DFT results

O$_{6}$Si$_{2}$SnZn in R3, no. 146, lattice fixed to that of SnZnGe$_{2}$O$_{6}$ | N12-SX (remark: doubtful: the result may have an error that comes from the set-up or the analysis) | median ħω of optical transitions: 9.916 eV
Hf$_{2}$S$_{8}$SiZr in P$\bar{4}$2m, no. 111 | DFT (r2SCAN) | median ħω of optical transitions: 4.574 eV